Simulation summary

amorphous indium gallium zinc oxide with an atomic ratio of In:Ga:Zn = 2:1:1, O atom (bonded to 1 In, 1 Ga and 1 Zn; 2.99 Å from the defect) at an O vacancy holding one H (charge +1; as H on metal; the missing O was bonded to 1 In, 1 Ga and 1 Zn; nearest metals Zn at 1.7 Å, In at 2.1 Å, Ga at 2.5 Å, Ga at 3.0 Å and Zn at 3.6 Å) by r2SCAN (remark: such values missed their lab check; a learned potential made the glass; includes a lasting rearrangement of the glass) → nuclear quadrupole coupling constant C_Q of ¹⁷O 4.01 MHz, quadrupole asymmetry parameter η 0.18
palladium silicide (space group P6̄2m, no. 189), H interstitial (Hᵢ), lowest-energy site, H coordinated by 4 Pd, relative to gas-phase H₂ by r2SCAN (remark: not checked against measurements) → energy of solution ΔE_sol (ZPE not included) 0.71 eV, dissolution energy including zero-point vibrational energy 0.71 eV
MnP-type nickel monosilicide, vacancy-mediated Ga diffusion on the Ni sublattice, path: the lowest for long-range travel along one line by r2SCAN (remark: a rival form or path lies close; not checked against measurements) → migration volume (positive if pressure raises the barrier) 7.2 Å3, ∂Em/∂ε_biax in the (001) plane, tensile strain positive -70 meV/%, strain sensitivity of the diffusion (migration) barrier, ∂Em/∂ε, uniaxial stress along [100], tension positive -46 meV/%
alpha-quartz silica, defect pair of B at the Si position and C at the O position (B_Si–C_O), most favourable atomic arrangement for each defect charge by DD-r2SCAN (remark: not checked against measurements) → charge-state transition level (1+/0) referenced to the VBM 4.94 eV, ∂(ε(+1/0) − E_VBM)/∂P 45 meV/GPa, pressure coefficient of EC − ε(+1/0) 84 meV/GPa